DFT results

Task: estimate the DFT-HSE06 result for Sn3InMgCs3 [Pnma].
Answer: calculated band gap 0.89 eV

Q: What does DFT-HSE06 give for Ca2Al5F19 [P21/m]?
A: The calculated band gap is 9.30 eV.